Calculated properties

Compound & Case & Functional & Remark & Result \\
\hline
surface reaction CH$_{2}$CHCH$_{2}$(ads) + O(ads) → CH$_{2}$CHCH(ads) + OH(ads) on Ru(0001) & - & harmonic transition-state theory on rev-vdW-DF2 & this method missed its lab check on barriers & lg(k$_{f}$/s⁻¹) at 200 °C, site-normalised, unit coverages -1.2; lg(k$_{f}$/s⁻¹) at 300 °C, site-normalised, unit coverages 1.3; lg(k$_{f}$/s⁻¹) at 400 °C, site-normalised, unit coverages 3.1; base-10 logarithm of the per-site reverse rate constant in s⁻¹ at 300 °C and unit coverages 4.6 \\
the reaction Rh(chd)* → Rh(cyclo[CH2CHCHCHCHCH])* + H* on Rh(211) & chd: 1,3-cyclohexadiene & harmonic transition-state theory on rev-vdW-DF2 & this method missed its lab check on barriers & log10 k$_{f}$(200 °C) in s⁻¹ 10.6; log10 k$_{f}$(300 °C) in s⁻¹ 11.0; log10 k$_{f}$(400 °C) in s⁻¹ 11.3; base-10 logarithm of the per-site reverse rate constant in s⁻¹ at 300 °C and unit coverages 6.5 \\
BHCl$_{2}$(ads) → BHCl(ads) + Cl(ads) on the Mo(111) surface & - & harmonic transition-state theory on rev-vdW-DF2 & this method missed its lab check on barriers; a reactant or product has no intact minimum; further bonds break past the saddle & log10 k$_{f}$(200 °C) in s⁻¹ 11.9; log10 k$_{f}$(300 °C) in s⁻¹ 12.1; log10 k$_{f}$(400 °C) in s⁻¹ 12.3; log10 of the reaction probability per gas-surface collision at 300 °C 0.0 \\
the reaction Si2H6* → SiH3SiH2* + H* on Ir(111) precovered with 3.1 acac per nm² & 1.61 nm² cell, acac: acetylacetonate & harmonic transition-state theory on r2SCAN+rVV10//rev-vdW-DF2 & the same calculation in rev-vdW-DF2 missed its lab check on clean surfaces' barriers; it may split as it lands; the layer has a lower arrangement that the search missed; the barrier may be too high, as the path starts above the reactants' lowest state; the layer rearranges into a higher form than its reference, and a lower one may exist; the search may have missed a lower arrangement of the layer; the saddle is mainly another motion than the bond's breaking & log10 k$_{f}$(200 °C) in s⁻¹ 6.9; log10 k$_{f}$(300 °C) in s⁻¹ 7.6; log10 k$_{f}$(400 °C) in s⁻¹ 8.1 \\
O$_{2}$* dissociation to 2 O* on Si-terminated tetragonal MoSi$_{2}$(112) in the presence of preadsorbed oxygen (7.3 atoms/nm²) & cell cross-section 1.24 nm^2 & harmonic transition-state theory on rev-vdW-DF2 & this method missed its lab check on clean surfaces' barriers; the surface itself rearranges; the layer rearranges into a lower form than its reference; an adsorbed state may be short-lived; it may split as it lands; the layer has a lower arrangement that the search missed; counts from the reactant's rearranged layer; the top may be too high, as its layer is in a higher form than the reactant's; may include a further rebuilding of the surface & log10 k$_{f}$(200 °C) in s⁻¹ 7.7; log10 k$_{f}$(300 °C) in s⁻¹ 8.7; log10 k$_{f}$(400 °C) in s⁻¹ 9.4 \\